DFT results

With r2SCAN+rVV10, we obtain for a Ga dangling bond (backed by three N) near the interface of Al2O3 on Al0.25Ga0.75N(0001) (0.9 Å into the Al0.25Ga0.75N from interface 1, the Ga face, (0001), of Al0.25Ga0.75N against Al2O3, total charge 0, reaction: Ga• + H2O → Ga-OH + H) (remark: one path at one site in one model; the released atom ends up bonded, not free; not checked against measurements) an E<sub>TS</sub> − E<sub>FS</sub> of 0.49 eV. Calculations on H2 adsorbed on a full inhibitor layer of butylphosphonic acid (bound by BuPO3H2 + OH* → PC4H10O3* + H2O; 3.4 per nm²) on amorphous SiO<sub>2</sub> with 4.1×10¹⁴ OH/cm² (1.45 nm² surface unit cell) with r2SCAN+rVV10 (remark: one patch of a glass that a learned potential made; the slab has a lower form) yield an adsorption-induced dipole moment per cell, positive if its positive end points away from the surface of -0.02 e Å, a zero-point energy correction to the adsorption energy of 0.07 eV and an entropy of adsorption in the harmonic approximation at 250 °C and 1 bar of -82 J/(mol K). Calculations on a substitutional W impurity at the Hf site next to an O interstitial in HfZrO<sub>4</sub> (Pc, No. 7) (polar orthorhombic, layer-by-layer Hf/Zr ordering on (001), defect charge 0, O site (nearest neighbors: 2 Hf at 2.04–2.13 Å, 1 Zr at 2.17 Å)) with r2SCAN (remark: such values missed their lab check, which had only other elements) yield an initial-state chemical shift of the hafnium 4f binding energy for one atom 2.7 Å from the centre of the defect, referenced to the perfect lattice of 0.08 eV, an initial-state chemical shift of the zirconium 3d binding energy for one atom 2.7 Å from the centre of the defect, referenced to the perfect lattice of 0.30 eV, a Zr 3d binding energy shift from the defect-free crystal in the initial-state approximation, for one atom 3.3 Å from the defect centre (lower value of 2 site types at this distance) of -0.12 eV, an initial-state chemical shift of the zirconium 3d binding energy, referenced to the perfect lattice, for the atom with the higher value of 2 distinct kinds lying 3.3 Å from the centre of the defect of -0.02 eV and an initial-state chemical shift of the hafnium 4f binding energy for one atom 4.2 Å from the centre of the defect, referenced to the perfect lattice of -0.33 eV. Calculations on the loss of one H atom from adsorbed (CH3)2NNH2 to the N/Ti-terminated TiN(100) surface, leaving CH3N(CH3)NH* and H* with optB88-vdW//rev-vdW-DF2 (remark: the same calculation in rev-vdW-DF2 missed its lab check) yield a reaction barrier measured from the adsorbed reactant of 0.72 eV and a transition-state energy referenced to the vapor-phase reactant of -0.53 eV. Calculations on an isolated 2.26 nm thick (111) slab of Pt (Fm-3m, No. 225) (10-layer slab at 300 K, current in the [1-21] direction) with RPBE on rescaled PBEsol geometries (remark: not checked against measurements) yield a G<sub>ball</sub>/W of 51.2 G₀/nm, an area-specific ballistic conductance G<sub>bal</sub>/A of 1.72 ×10¹⁵ S/m², a specific ballistic conductance (G/A) divided by its bulk value of 0.843 and a conductivity ratio σ/σ<sub>bulk</sub> assuming equal, constant relaxation times of 0.704. Calculations on WSi2 (I4/mmm) (C11b structure, in compression along [100], other stresses relaxed) with r2SCAN (remark: not checked against measurements; approximate; only a few wavevectors were tested) yield a σ<sub>true</sub> at first loss of stability (by phonon softening) of 45.3 GPa and a compressive strain (L<sub>0</sub> − L)/L<sub>0</sub> at the first loss of stability of 10.1 %. Calculations on the first transition state in the aqueous cleavage of the Si-Ge bond of Si(GeH3)(OH)2-GeH3 (a cluster model of SiGe) by NH2O⁻ (3 further explicit waters, etchant at 1 mol/L, associative path; at this point: Si-O forms and H transfer) with ωB97M-V/SMD//B3LYP-D4 yield a Wiberg bond order between the central Si and the leaving Ge of 0.90, an IAO charge on the central Si atom of 1.15 e, a leaving-germanium IAO charge of 0.15 e and a WBI(Si–O, forming) of 0.17. With DLPNO-CCSD(T)/CBS//B3LYP-D4 plus ωB97M-V/SMD solvation with no outer waters and a literature proton hydration energy, we obtain for aqueous dissociation ([BiF(H2O)7]^2+ = [BiF(OH)(H2O)3]^+ + 3 H2O + H^+) (remark: the same calculation in ωB97M-V/SMD missed its lab check; the method's mean absolute error on like measurements is 4.4 log units) an ionisation constant pKa at 25 °C of -3.3. Calculations on gaseous Co(SiCl3)(CO) (name: carbonyl(trichlorosilyl)cobalt) with B2GP-PLYP-D3(BJ)//ωB97X-D3(BJ) (remark: not checked against measurements) yield an ionisation energy (vertical) of 9.18 eV. With RPBE//r2SCAN+rVV10, we obtain for an inhibitor layer of isopropanol (bound by iPrOH → C3H7O* + ½ H2) on clean W(110) surface (1.48 nm² surface unit cell) (remark: r2SCAN+rVV10 missed its lab check on layers' densities and losses) a reaction energy per added molecule from 4 to 4.7 per nm² of 1.51 eV. With DD-PBE0 on HSE06 geometries, we obtain for a Zn antisite on the Ga site next to a Zn antisite on the Ga site in InGaZnO<sub>4</sub> (P2/m, No. 10) (Ga and Zn ordered in rows, charge +1, spin 3/2, about Cs symmetry, nucleus: O with 3 Zn at 2.00 to 2.01 Å, with the most spin) a ¹⁷O isotropic hyperfine coupling constant of -17.7 MHz, an A<sub>dip</sub>(¹⁷O) (A∥ = A<sub>iso</sub> + 2A_dip) of -41.6 MHz, a C<sub>Q</sub>(¹⁷O) of -13.6 MHz and a local spin population from Voronoi analysis of 0.832 electrons. Calculations on the gas-phase dissociative electron attachment e⁻ + CHClBrI → CHClI⁻ + Br with r2SCAN-D4//ωB97X-D3(BJ) (remark: not checked against measurements) yield a thermodynamic threshold energy at 0 K of 0.82 eV. With transition-state theory with Eckart tunneling on ωB97M-V//ωB97X-D3(BJ), we obtain for the homogeneous gas-phase protolytic reaction between SiH2Cl2 and (CH3)2NNH2 producing SiHCl2NHN(CH3)2 and H2 (remark: this method missed its lab check on rates) a high-pressure-limit log₁₀(reaction efficiency per collision) at 100 °C of -24.7, a high-pressure-limit log₁₀(reaction efficiency per collision) at 200 °C of -20.9, a high-pressure-limit log₁₀(reaction efficiency per collision) at 300 °C of -18.4 and a high-pressure-limit log₁₀(reaction efficiency per collision) at 400 °C of -16.6. With r2SCAN-D4//ωB97X-D3(BJ), we obtain for the gas-phase dissociative ionization e⁻ + ZrCl2(OtBu) → ZrCl2 + OtBu⁺ (rearranged) + 2 e⁻ (remark: not checked against measurements) a thermodynamic threshold energy at 0 K of 11.18 eV. Calculations on the dissociation of adsorbed NH<sub>3</sub> into adsorbed NH<sub>2</sub> and H on CH<sub>2</sub>CHCHCH<sub>2</sub>-precovered Ru(0001) (2.0 CH<sub>2</sub>CHCHCH<sub>2</sub> per nm²) (1.02 nm² surface supercell) with optB88-vdW//rev-vdW-DF2 (remark: not checked against measurements) yield a reaction energy with each species adsorbed separately of -0.33 eV. Calculations on one Ir ad-atom on Ir(111), θ_N = 1/4 with transition-state theory on RPBE with r2SCAN+rVV10's prefactor (remark: not checked against measurements; the added element's arrangement is assumed) yield a k<sub>hop</sub> per path along the easiest direction (T = 25 °C) of 0.00042 s⁻¹, a k<sub>hop</sub> per path along the easiest direction (T = 100 °C) of 0.67 s⁻¹, a k<sub>hop</sub> per path along the easiest direction (T = 250 °C) of 3000 s⁻¹ and a k<sub>hop</sub> per path along the easiest direction (T = 400 °C) of 310000 s⁻¹.